Task: estimate the PBEsol on r2SCAN geometries result for interstitial La in amorphous Ni50Zr50 (relaxed from the largest voids, mean over sites) (remark: not checked against measurements; a learned potential made the glass; some hops end in hardly any well; other atoms move most in some hops).
Answer: solution energy at the saddle point of the lowest-barrier hop, relative to bulk La 2.48 eV